According to r²SCAN+rVV10, the (001) surface of InSbS3 (Pnma) has an ionisation energy of 6.18 eV.
At the QSGW level, Ag2HgGeTe2Se2 (C2) shows a minimum direct band gap (QSGW) of 0.80 eV.
At the DFT (r2SCAN) level, caesium dinitramide (Pca2_1) shows a formation energy of -0.46 eV atom⁻¹. In experiments on CsN3O4 (phase not stated), the formation enthalpy is -273.55 kJ/mol.
At the hybrid DFT (HSE06) level, Zn4Fe4Rh3TiO16 (C2/c) shows a calculated band gap E_g of 1.44 eV.
According to PET-MAD, on structures that it relaxed and DFT didn't, the (131) facet of TiMnB3 (Cmcm) (remark: on (131), O next to B, Mn and Ti, H to B and Ti) has a co-adsorption energy of neighbouring H2O fragments from a machine-learning interatomic potential at its own optimised geometries of -2.15 eV.
According to DFT (r2SCAN), Y2Sc2Ge2O (I4/mmm) (spin polarization neglected) has an average volume per atom of 19.8 Å³/atom.
According to DFT (LDA), the (010) facet of Zr3InN (Cmcm) has a surface energy per unit area of 1.89 J m-2.
According to hybrid DFT (HSE06), BaNb4O11 (P6_322) has an average volume per atom of 13.3 Å³/atom.
At the DFT (r2SCAN) level, Sc2CuAl3 (P6_3/mmc) (remark: the magnetic order is undecided) shows a magnetic moment of 0.06 Bohr magnetons per atom.
At the DFT (r2SCAN) level, MgCdSi2As4 (I-4) shows a magnetic moment of 0.00 Bohr magnetons per atom.
At the DFT (r2SCAN) level, the (111) facet of Zr2CuGe4 (Cmcm) shows a surface energy per unit area of 1.54 J m-2.
At the hybrid DFT (HSE06) level, Mg2HgCdSe4 (I-42m) shows a calculated minimum direct band gap of 1.94 eV, a crystal density of 5.07 g cm⁻³ and a signed distance to the hull of all other phases (positive above) of 9 meV per atom.